First-principles data

Q: What does Boltzmann equation in r2SCAN give for C5N4 (space group I-4) (temperature: 1200)?
A: The isotropic average of the lattice thermal conductivity tensor at 1200 K (Boltzmann transport, r2SCAN meta-GGA) is 55.94 W m-1 K-1, the worst-direction phonon thermal conductivity kph at 1200 K (Boltzmann transport, r2SCAN) is 55.89 W m-1 K-1, the ratio of maximum to minimum directional lattice thermal conductivity at 1200 K from the Boltzmann transport equation with the r2SCAN functional is 1.00, the r2SCAN BTE mode-averaged phonon linewidth normalized by frequency at 1200 K is 0.60 % and the Wigner coherence term as a fraction of the total lattice thermal conductivity at 1200 K (r2SCAN, Boltzmann transport) is 2.00 %.